DFT results

## Nb (Im-3m), (111) surface, 10.5 Å film
PET-OMAD-S (machine-learned potential) results
surface energy σ: 2.42 J m-2
experimental value: Nb (Im-3m): mean surface energy = 2.1 J/m² (high temperature, near melting point)

## wurtzite copper monochloride(112̄0) slab, 3.7 Å slab
RPBE results
surface energy σ: 0.03 J m-2

## TiPdSi2 (Pmn21), (100) surface, 7.8 Å film
DFT (PBEsol) results
surface energy σ: 1.37 J m-2

## marcasite-type copper diselenide(100) slab, 5.1 Å slab
PET-OMat-S (machine-learned potential) results
surface energy σ: 0.36 J m-2

## ThCr2Si2-type YIr₂Si₂(100) slab, 8.0 Å slab
DFT-LDA results
surface energy σ: 2.45 J m-2

## Ga₂AlAs₂Sb(010) slab (Cm), 6.3 Å slab
SevenNet-0 (machine-learned potential) results
surface energy σ: 0.48 J m-2

## TiSi (titanium monosilicide) (Cmmm), (010)-oriented surface, 12.3 Å slab
DFT (PBE) results
remark: doubtful: it includes the strain energy of another functional's geometry
surface energy σ: 1.11 J m-2

## PbCdSeTe(112̄0) slab (R3m), 4.4 Å slab
DFT (PBE) results
surface energy σ: 0.10 J m-2

## barium iron phosphide (BaFe₂P₂) (I4/mmm), (100)-oriented surface, 7.6 Å slab
DFT-LDA results
remark: doubtful: it includes the strain energy of another functional's geometry
surface energy σ: 2.02 J m-2

## AuAg₃ intermetallic (R3̄m), (112̄0)-oriented surface, 4.3 Å slab
DFT (PBEsol) results
surface energy σ: 1.22 J m-2

## SiO₂ (silicon(IV) oxide) (Pna2₁), (010)-oriented surface, 10.6 Å slab
DFT (PBE) results
remark: doubtful: it includes the strain energy of another functional's geometry
surface energy σ: 1.82 J m-2
experimental value: SiO2 (amorphous): mean surface energy = 0.27 J/m² (surface enthalpy)

## FeNiGeSi(100) slab (P2₁), 13.6 Å slab
DFT (PBE) results
remark: doubtful
surface energy σ: 1.18 J m-2

## villiaumite (sodium fluoride), (001)-oriented surface, 9.4 Å slab
SevenNet-l3i5 (machine-learned potential) results
surface energy σ: 0.27 J m-2

## In (indium metal) (P6₃/mmc), (101̄0)-oriented surface, 14.5 Å slab
SCAN results
remark: doubtful: it includes the strain energy of another functional's geometry
surface energy σ: 0.27 J m-2
experimental value: In (I4/mmm): mean surface energy = 0.63 J/m² (generally measured just below melting point)

## zirconium tantalum nitride (ZrTaN₂) (C2/m), (010)-oriented surface, 6.1 Å slab
DFT (PBEsol) results
surface energy σ: 2.59 J m-2

## cobalt nickel silicide (CoNiSi₂) (Pmc2₁), (010)-oriented surface, 11.5 Å slab
r2SCAN meta-GGA results
remark: doubtful: it includes the strain energy of another functional's geometry
surface energy σ: 3.24 J m-2

## Tl2WCl6 (Fm-3m), (110) surface, 10.7 Å film
DFT (PBE) results
surface energy σ: 0.06 J m-2

## CdPbSSe(112̄0) slab (R3m), 6.1 Å slab
DFT (PBE) results
surface energy σ: 0.36 J m-2

## MgZnSe2 (P63mc), (10-10) surface, 3.6 Å film
DFT-LDA results
remark: doubtful: it includes the strain energy of another functional's geometry
surface energy σ: 0.48 J m-2

## NbW₂ intermetallic (Fmmm), (010)-oriented surface, 11.4 Å slab
PET-OMat-S (machine-learned potential) results
surface energy σ: 2.88 J m-2

## LiAu3 (Pm-3m), (111) surface, 9.2 Å film
DFT (PBEsol) results
surface energy σ: 1.01 J m-2

## MgAl2 (Cmcm), (100) surface, 8.3 Å film
PET-MAD-S 1.6 (machine-learned potential) results
surface energy σ: 0.93 J m-2

## TiGeSi(001) slab (C2/c), 6.5 Å slab
PET-OMAD-S (machine-learned potential) results
surface energy σ: 1.84 J m-2

## CoCuAl₂ intermetallic (Pmc2₁), (010)-oriented surface, 15.3 Å slab
SevenNet-0 (machine-learned potential) results
surface energy σ: 1.61 J m-2